DFT results

## Ti5CrN6 (space group C2/m), (010) surface, 8.9 Å film
hybrid DFT (HSE06) results
remark: not the ground state
net magnetic moment μ: 0.1 μ_B/atom

## Co2Pt2Cu3 (space group C2/m), (100) surface, 10.2 Å film
HISS results
net magnetic moment μ: 0.8 μ_B/atom

## NbRu$_{2}$Fe (space group #123), (110)-oriented surface, t$_{film}$ = 6.6 Å
DFT (PBEsol) results
net magnetic moment μ: 0.8 μ_B/atom

## Mn$_{4}$GeS$_{8}$, (001) slab, approximately 14 Å thick, indexed in the ordered unit cell, with Se on the outermost S sites
DFT (PBEsol) results
net magnetic moment μ: 0.3 μ_B/atom

## Y$_{3}$MnAl$_{3}$Si$_{2}$ (space group #189)
DFT (LDA) results
remark: not the ground state
net magnetic moment μ: 0.2 μ_B/atom

## FeNi$_{2}$Pt$_{4}$ (space group #71)
MS-PBEl results
net magnetic moment μ: 0.9 μ_B/atom

## SrLaNiO4 (space group I4mm), (100) surface, 9.5 Å film
HSE12 results
net magnetic moment μ: 0.1 μ_B/atom

## KMnSbI6 (space group P312)
hybrid DFT (HSE06) results
net magnetic moment μ: 0.6 μ_B/atom

## Fe$_{2}$Pd$_{8}$Sb (space group #12)
HSE03 results
net magnetic moment μ: 0.8 μ_B/atom

## Ca$_{5}$MnP$_{4}$ (space group #8), (010)-oriented surface, t$_{film}$ = 6.1 Å
r2SCAN+rVV10 results
remark: not the ground state
net magnetic moment μ: 0.5 μ_B/atom

## CaFeO$_{2}$Br (space group #12)
DFT (r2SCAN) results
net magnetic moment μ: 1.0 μ_B/atom

## CrP4 (space group C2/c), (001) surface, 10.6 Å film
DFT (r2SCAN) results
remark: doubtful
net magnetic moment μ: 0.2 μ_B/atom

## MoCo$_{2}$, (001) slab, t$_{film}$ ≈ 8 Å, surface ∥ parent {0001}_hex
hybrid DFT (HSE06) results
net magnetic moment μ: 1.0 μ_B/atom

## LaFeSi$_{2}$ (space group #63), (100)-oriented surface, t$_{film}$ = 6.2 Å
hybrid DFT (HSE06) results
net magnetic moment μ: 0.7 μ_B/atom

## YNpH$_{4}$ (space group #123)
DFT (LDA) results
net magnetic moment μ: 0.7 μ_B/atom

## MnPdGa$_{2}$ (space group #123), (110)-oriented surface, t$_{film}$ = 7.9 Å
DFT (LDA) results
net magnetic moment μ: 0.7 μ_B/atom

## K$_{2}$NaCuF$_{6}$ elpasolite
r2SCAN+SOC results
remark: not the ground state
net magnetic moment μ: 0.2 μ_B/atom

## FrVTe$_{2}$ (space group #15), (100)-oriented surface, t$_{film}$ = 11.3 Å
r2SCAN+D3(BJ)-ATM results
net magnetic moment μ: 0.5 μ_B/atom

## AgMnO2 (space group C2/m), (100) surface, 10.7 Å film
TM results
remark: not the ground state
net magnetic moment μ: 1.0 μ_B/atom

## Ti4VIr3 (space group I4/mmm), (100) surface, 6.5 Å film
hybrid DFT (HSE06) results
net magnetic moment μ: 0.5 μ_B/atom

## CrSeBr (space group #156), 2D sheet, 1-layer-thick film
hybrid DFT (HSE06) results
net magnetic moment μ: 1.0 μ_B/atom

## Rb$_{2}$VCl$_{4}$Br$_{2}$ (space group #139), (101)-oriented surface, t$_{film}$ = 11.5 Å
DFT (r2SCAN) results
net magnetic moment μ: 0.1 μ_B/atom

## NaMn$_{3}$O$_{6}$ (space group #12)
DFT (PBEsol) results
net magnetic moment μ: 0.8 μ_B/atom

## MgCrO$_{3}$ (space group #148), (0001)-oriented surface, t$_{film}$ = 9.1 Å
hybrid DFT (HSE06) results
net magnetic moment μ: 0.4 μ_B/atom

## U$_{2}$Pt$_{2}$Sn (space group #127)
rVV10 results
net magnetic moment μ: 0.9 μ_B/atom

## CuHgO$_{2}$ (space group #12), (010)-oriented surface, t$_{film}$ = 9.0 Å
DFT (PBEsol) results
net magnetic moment μ: 0.1 μ_B/atom

## Ta$_{2}$Fe$_{3}$Co, (10$\bar{1}$0) slab, approximately 12 Å thick, indexed in the ordered unit cell, with Ru on the outermost Fe sites
HSE03 results
remark: doubtful: the cells may be in different spin or electronic states, so their differences needn't come from the stated change
net magnetic moment μ: 1.4 μ_B/atom

## Ca$_{3}$CrN$_{3}$ (space group #63), (001)-oriented surface, t$_{film}$ = 7.5 Å
DFT (r2SCAN) results
remark: doubtful: the cells may be in different spin or electronic states, so their differences needn't come from the stated change
net magnetic moment μ: 0.0 μ_B/atom

## Fe4Al3 (space group I4/mmm), (001) surface, 9.8 Å film
DFT (PBEsol) results
net magnetic moment μ: 1.1 μ_B/atom

## GdCu$_{2}$Ge$_{2}$ (space group #139)
HSE03 results
net magnetic moment μ: 1.4 μ_B/atom

## Mg$_{6}$MnGa$_{2}$ (space group #189), (10$\bar{1}$0)-oriented surface, t$_{film}$ = 6.9 Å
vdW-DF-cx results
remark: not the ground state
net magnetic moment μ: 0.4 μ_B/atom

## EuNiSi$_{2}$ (space group #63), (001)-oriented surface, t$_{film}$ = 8.0 Å
DFT (PBEsol) results
remark: not the ground state
net magnetic moment μ: 1.7 μ_B/atom